First-principles data

When Cl migration by the interstitial mechanism in TaN (P-6m2) (at rest Cl takes a site of N and pushes that atom out, at the highest saddle for diffusion in three dimensions, Cl next to 1 N, host N displaced off the lattice sites) is calculated with r²SCAN, the shortest Cl-N interatomic distance is 1.61 Å, the distance from Cl to the nearest ideal N lattice site (vacant) is 0.83 Å and the jump length λ of the chlorine atom is 0.98 Å.